Crystal	Space group	System	Theory	Remark	Surface energy [J m⁻²]	observed
Ga2 Nb1 Ti1 (110)	No. 47	d_slab = 6.8 Å	LDA	-	1.86	-
Na2MnCl4	Pbam	(010) surface, 5.9 Å film	BLYP	doubtful: it includes the strain energy of another functional's geometry	0.23	-
InAl2P3	Imm2	(100) surface, 4.0 Å film	PET-MAD-S 1.6 (machine-learned potential)	-	0.72	-
Mo1 Si4 W1 (100)	No. 65	d_slab = 9.1 Å	MACE-MPA-0 (machine-learned potential)	-	2.07	-
CsCl-type NiAl (110)	-	d_slab = 8.1 Å	RPBE	doubtful: it includes the strain energy of another functional's geometry	1.36	-
CaPd2Si2	I4/mmm	(100) surface, 6.2 Å film	r²SCAN	doubtful: it includes the strain energy of another functional's geometry	1.28	-
Ca1 Mn1 Si1 (100)	No. 129	d_slab = 5.8 Å	LDA	doubtful: it includes the strain energy of another functional's geometry	1.41	-
C6 Li1 Na5 (010)	No. 44	d_slab = 18.2 Å	r²SCAN	-	0.45	-
Co1 Cu2 Ti1 (110)	No. 99	d_slab = 8.6 Å	EAM (force field)	-	1.62	-
Ba2 O3 Pd1 (100)	No. 71	d_slab = 9.7 Å	GGA-PBE	-	1.01	-
cubic CdS (110)	No. 216	d_slab = 6.2 Å	GGA-PBE	doubtful: it includes the strain energy of another functional's geometry	0.39	-
S1 Se1 Zn2 (11-20)	No. 156	d_slab = 9.7 Å	GGA-PBEsol	-	0.39	-
Mo1 Ru1 (11-20)	No. 187	d_slab = 6.9 Å	GGA-PBE	-	2.67	-
TaNbN2	P-6m2	(11-20) surface, 4.4 Å film	r²SCAN	doubtful: it includes the strain energy of another functional's geometry	3.34	-
Co1 Rh1 (11-20)	No. 187	d_slab = 3.9 Å	GGA-PBE	doubtful: it includes the strain energy of another functional's geometry	2.55	-
N6 Ti5 Zr1 (100)	No. 12	d_slab = 6.4 Å	vdW-DF-C09	doubtful: it includes the strain energy of another functional's geometry	2.05	-
N2 Si1 Zn1 (11-20)	No. 156	d_slab = 7.6 Å	PW91	doubtful: it includes the strain energy of another functional's geometry	1.11	-
wurtzite InN (11-20)	No. 186	d_slab = 5.3 Å	GGA-PBEsol	-	1.50	-
Fe (001)	No. 225	d_slab = 5.5 Å	WC	doubtful: it includes the strain energy of another functional's geometry	3.02	Fe (δ, Im-3m): mean surface energy 1.91 J/m² (at melting point, in argon, zero creep)
Ge1 Pb1 Sn2 (11-20)	No. 156	d_slab = 9.0 Å	GGA-PBEsol	-	0.35	-
Mg3Au	P63/mmc	(0001) surface, 8.5 Å film	AM05	doubtful: it includes the strain energy of another functional's geometry	0.90	-
hexagonal InGaO3	P63/mmc	(10-10) surface, 5.8 Å film	GGA-PBEsol	-	0.90	-
Ge1 Ni2 Si1 (001)	No. 4	d_slab = 9.2 Å	LDA	doubtful: it includes the strain energy of another functional's geometry	1.10	-
Ba1 O5 Sr4 (010)	No. 71	d_slab = 10.4 Å	GGA-PBE	doubtful: it includes the strain energy of another functional's geometry	0.40	-